Computed values

t-zirconia (+2% axial strain in the [110] direction) was studied in rigid-ion Morse (force field) (remark: doubtful), where its energy relative to the unstrained cell equals 8.511 meV/atom and its uniaxial stress, positive in tension equals 12.30 GPa.
Within bond-order (force field), cubic gallium arsenide (-4.5% (111) biaxial strain) is found to have an energy relative to the unstrained cell of 47.66 meV/atom and a mean in-plane stress, positive in tension of -7.840 GPa.
O3-NaCoO2 (space group R-3m) (-0.5% biaxial strain in the (0001) plane) was studied in r2SCAN, where its energy relative to the unstrained cell equals 0.625 meV/atom and its mean in-plane stress, positive in tension equals -2.054 GPa.
trigonal Ge5Si (space group P3m1) (+0.75% (11-20) biaxial strain) was studied in GFN1-xTB (tight binding), where its energy relative to the unstrained cell equals 1.129 meV/atom and its mean in-plane stress, positive in tension equals 0.982 GPa.